Relaxed structures from a DFT study of interstitial H in ZnSe (F-43m)

They can include metastable forms, forms that only their symmetry keeps from distorting, and reference structures, such as a clean host or a free molecule. Many lattices were held, and may come from another functional. Learned potentials proposed many of the starting structures, and made any amorphous part.

A supercell with the defect (1 H, 32 Se and 32 Zn atoms, charge -1), relaxed in r2SCAN:
65
Lattice="0 11.333 0 -11.333 0 0 0 0 11.333" pbc="T T T"
Zn -8.539 2.759 0.039
Zn -5.67 5.664 0.001
Zn -8.498 8.502 -0.001
Zn -11.278 0.051 0.062
Se -1.472 4.288 1.328
Se -4.252 1.399 1.418
Se -7.094 4.239 1.384
Se -9.91 7.076 1.409
Se -4.27 7.121 1.391
Se -7.1 9.938 1.408
Se -1.399 9.889 1.379
Se -10.001 1.516 1.501
Zn -8.563 0.051 2.779
Zn -5.711 2.815 2.822
Zn -8.483 5.659 2.818
Zn -2.863 5.668 2.819
Zn -5.695 8.51 2.824
Zn -0.006 8.491 2.839
Zn -2.862 11.238 2.797
Zn -0.429 3.206 3.263
Se -1.405 1.179 4.238
Se -7.085 1.382 4.245
Se -4.351 4.29 4.197
Se -7.086 7.092 4.241
Se -1.416 7.084 4.25
Se -9.879 9.889 4.232
H -1.467 4.098 4.299
Se -9.828 4.288 4.305
Se -4.277 9.889 4.26
Zn -2.503 3.114 5.335
Zn -5.6 0.059 5.703
Zn -8.47 2.8 5.678
Zn -11.318 5.668 5.697
Zn -5.706 5.663 5.676
Zn -8.471 8.509 5.671
Zn -2.832 8.488 5.665
Zn -11.297 11.239 5.696
Se -4.139 1.536 6.972
Se -9.917 1.399 7.085
Se -7.081 4.236 7.104
Se -9.89 7.121 7.104
Se -4.251 7.066 7.085
Se -7.05 9.942 7.072
Se -1.427 9.889 7.11
Se -1.364 4.29 7.184
Zn -2.871 0.059 8.433
Zn -5.614 2.786 8.449
Zn -11.322 2.815 8.543
Zn -8.5 5.664 8.505
Zn -2.843 5.663 8.539
Zn -11.323 8.511 8.528
Zn -5.66 8.506 8.494
Zn -8.483 11.33 8.505
Se -7.066 1.428 9.9
Se -1.412 1.382 9.917
Se -9.885 4.238 9.927
Se -4.269 4.235 9.916
Se -7.075 7.093 9.909
Se -1.408 7.093 9.918
Se -9.906 9.938 9.933
Se -4.239 9.943 9.884
Zn -2.843 2.799 11.305
Zn -11.319 5.659 11.315
Zn -2.837 8.509 11.305
Zn -5.672 11.33 11.318

A supercell with the defect (1 H, 32 Se and 32 Zn atoms, charge -1), relaxed in HSE06:
65
Lattice="0 11.333 0 -11.333 0 0 0 0 11.333" pbc="T T T"
Zn -8.544 2.762 0.043
Zn -5.671 5.666 -0.001
Zn -8.501 8.501 0.001
Zn -11.282 0.054 0.064
Se -1.471 4.285 1.325
Se -4.255 1.393 1.414
Se -7.091 4.236 1.384
Se -9.909 7.073 1.413
Se -4.27 7.118 1.394
Se -7.104 9.94 1.408
Se -1.399 9.889 1.382
Se -10.013 1.521 1.51
Zn -8.567 0.053 2.779
Zn -5.707 2.808 2.818
Zn -8.474 5.657 2.818
Zn -2.857 5.661 2.82
Zn -5.694 8.514 2.82
Zn -0.006 8.488 2.84
Zn -2.863 11.242 2.797
Zn -0.419 3.199 3.252
Se -1.407 1.186 4.24
Se -7.087 1.381 4.245
Se -4.35 4.285 4.197
Se -7.083 7.094 4.243
Se -1.417 7.084 4.25
Se -9.881 9.889 4.233
H -1.46 4.12 4.296
Se -9.823 4.285 4.303
Se -4.277 9.89 4.261
Zn -2.506 3.113 5.343
Zn -5.6 0.061 5.699
Zn -8.47 2.8 5.682
Zn -11.32 5.661 5.688
Zn -5.701 5.662 5.676
Zn -8.471 8.511 5.673
Zn -2.83 8.488 5.664
Zn -11.298 11.242 5.696
Se -4.138 1.537 6.97
Se -9.914 1.394 7.089
Se -7.081 4.237 7.105
Se -9.894 7.119 7.101
Se -4.25 7.066 7.084
Se -7.049 9.943 7.073
Se -1.428 9.89 7.11
Se -1.362 4.287 7.185
Zn -2.868 0.061 8.432
Zn -5.615 2.786 8.447
Zn -11.318 2.809 8.542
Zn -8.5 5.666 8.503
Zn -2.842 5.663 8.537
Zn -11.321 8.513 8.528
Zn -5.657 8.507 8.491
Zn -8.479 11.327 8.51
Se -7.07 1.431 9.903
Se -1.414 1.383 9.918
Se -9.885 4.237 9.926
Se -4.272 4.237 9.914
Se -7.077 7.095 9.909
Se -1.409 7.094 9.92
Se -9.909 9.94 9.937
Se -4.239 9.943 9.882
Zn -2.85 2.801 11.304
Zn -11.317 5.658 11.313
Zn -2.84 8.512 11.307
Zn -5.677 11.327 11.312

A supercell with the defect (1 H, 32 Se and 32 Zn atoms, charge -1), relaxed in PBEsol:
65
Lattice="0 11.333 0 -11.333 0 0 0 0 11.333" pbc="T T T"
Zn -8.541 2.757 0.042
Zn -5.672 5.664 0.001
Zn -8.5 8.5 0
Zn -11.277 0.052 0.062
Se -1.473 4.286 1.33
Se -4.255 1.394 1.417
Se -7.094 4.236 1.384
Se -9.911 7.073 1.411
Se -4.27 7.122 1.39
Se -7.101 9.939 1.406
Se -1.397 9.89 1.379
Se -10.01 1.52 1.511
Zn -8.562 0.051 2.777
Zn -5.711 2.812 2.82
Zn -8.48 5.656 2.819
Zn -2.862 5.668 2.815
Zn -5.695 8.513 2.82
Zn -0.008 8.487 2.841
Zn -2.863 11.236 2.797
Zn -0.433 3.208 3.266
Se -1.405 1.183 4.237
Se -7.086 1.382 4.246
Se -4.347 4.289 4.194
Se -7.085 7.093 4.24
Se -9.88 9.89 4.23
H -1.474 4.121 4.306
Se -9.829 4.286 4.307
Se -1.417 7.08 4.25
Se -4.277 9.889 4.262
Zn -2.508 3.11 5.342
Zn -5.6 0.061 5.702
Zn -8.471 2.8 5.684
Zn -11.313 5.67 5.696
Zn -5.705 5.661 5.674
Zn -8.47 8.512 5.671
Zn -2.831 8.485 5.664
Zn -11.297 11.236 5.696
Se -4.131 1.543 6.965
Se -9.916 1.394 7.088
Se -7.081 4.237 7.105
Se -9.889 7.123 7.104
Se -4.25 7.063 7.083
Se -7.046 9.942 7.071
Se -1.429 9.889 7.11
Se -1.359 4.29 7.18
Zn -2.868 0.061 8.433
Zn -5.614 2.785 8.447
Zn -11.32 2.813 8.543
Zn -8.5 5.665 8.507
Zn -2.84 5.661 8.538
Zn -11.321 8.513 8.528
Zn -5.656 8.505 8.49
Zn -8.479 11.326 8.507
Se -7.067 1.43 9.9
Se -1.413 1.384 9.919
Se -9.884 4.236 9.927
Se -4.271 4.236 9.914
Se -7.074 7.095 9.909
Se -1.407 7.093 9.918
Se -9.906 9.939 9.934
Se -4.237 9.943 9.88
Zn -2.851 2.8 11.305
Zn -11.319 5.656 11.313
Zn -2.837 8.512 11.304
Zn -5.674 11.327 11.312

A supercell with the defect (1 H, 32 Se and 32 Zn atoms, charge -1), relaxed in RPBE:
65
Lattice="0 11.333 0 -11.333 0 0 0 0 11.333" pbc="T T T"
Zn -8.547 2.756 0.047
Zn -5.67 5.67 0.003
Zn -8.504 8.5 0.004
Zn -11.278 0.062 0.078
Se -1.471 4.281 1.318
Se -4.254 1.394 1.42
Se -7.092 4.236 1.381
Se -9.913 7.071 1.413
Se -4.27 7.128 1.393
Se -7.11 9.949 1.409
Se -1.396 9.884 1.378
Se -10.035 1.551 1.536
Zn -8.578 0.062 2.778
Zn -5.715 2.808 2.821
Zn -8.476 5.657 2.817
Zn -2.863 5.658 2.812
Zn -5.702 8.519 2.82
Zn -0.013 8.481 2.846
Zn -2.868 11.225 2.794
Zn -0.4 3.171 3.233
Se -1.406 1.168 4.238
Se -7.087 1.375 4.246
Se -4.355 4.287 4.196
Se -7.084 7.094 4.242
Se -9.878 9.885 4.228
H -1.452 4.106 4.285
Se -9.819 4.281 4.303
Se -1.417 7.067 4.251
Se -4.28 9.885 4.267
Zn -2.498 3.113 5.33
Zn -5.587 0.072 5.707
Zn -8.468 2.794 5.685
Zn -11.31 5.658 5.697
Zn -5.708 5.662 5.681
Zn -8.464 8.517 5.676
Zn -2.829 8.478 5.662
Zn -11.295 11.226 5.701
Se -4.112 1.568 6.945
Se -9.921 1.394 7.087
Se -7.084 4.236 7.109
Se -9.892 7.129 7.103
Se -4.252 7.064 7.085
Se -1.434 9.885 7.113
Se -7.042 9.954 7.073
Se -1.364 4.286 7.187
Zn -2.874 0.072 8.42
Zn -5.61 2.782 8.442
Zn -11.32 2.809 8.547
Zn -8.502 5.672 8.505
Zn -2.846 5.662 8.54
Zn -11.32 8.519 8.535
Zn -5.657 8.509 8.491
Zn -8.483 11.33 8.509
Se -7.069 1.435 9.902
Se -1.413 1.376 9.919
Se -9.88 4.237 9.925
Se -4.276 4.236 9.916
Se -7.075 7.1 9.911
Se -1.408 7.093 9.918
Se -9.909 9.949 9.944
Se -4.238 9.954 9.876
Zn -2.853 2.795 11.3
Zn -11.316 5.656 11.31
Zn -2.842 8.515 11.297
Zn -5.675 11.33 11.316
